compound, space group, system, theory, remark, result, expt.
InGaSeTe, "P4/mbm, No. 127", -, PBE, -, cell volume per atom 29.0 A^3/atom, -
SnGeO₄, "Cmmm, No. 65", +1% biaxial strain in the (001) plane, PBE, -, theoretical energy gap 0.55 eV, -
AlGa₂SbAs₂, "P3m1, No. 156", "+3% biaxial strain in the (10-10) plane, other dimensions held", PW91, doubtful: it includes the strain energy of another functional's geometry, strain energy -3.046 meV/atom, -
FeNiP, "Pm, No. 6", "+2% biaxial strain in the (010) plane, other dimensions held", PBE, -, maximum site-projected spin moment 2.102 Bohr magnetons; mean in-plane normal stress in the tension-positive convention 8.723 GPa, -
TaWRe₂P₄, "Amm2, No. 38", -, revTPSS, doubtful: it includes the strain energy of another functional's geometry, formation energy -0.40 eV per atom, -
wurtzite MgTe, P63mc, -, WC, -, theoretical energy gap 2.38 eV, "band gap = 3.49 eV (β, wurtzite, direct)"
Ga₄Se₃S, "P3m1, No. 156", -, PET-OMat-S+D3(BJ) (machine-learned potential), -, cell volume per atom 23.8 A^3/atom, -
ScInC₃N₆, "R3c, No. 161", -, PBEsol, -, average electron effective mass 1.02 mₑ, -